First-principles data

Task: estimate the rev-vdW-DF2 result for H2O* → OH* + H* on Mo(321) precovered with 3.6 N(CH3)2/nm² (1.11 nm² cell) (remark: not checked against measurements).
Answer: Δ_rE for separately adsorbed species -1.82 eV

Task: estimate the optB88-vdW//rev-vdW-DF2 result for the reaction Hf(N(CH3)2)4(NH3)* → Hf(N(CH3)2)4* + NH3* on Hf/N-terminated HfN(100) (remark: this method puts whole depositions too far uphill).
Answer: Δ_rE for separately adsorbed species -0.78 eV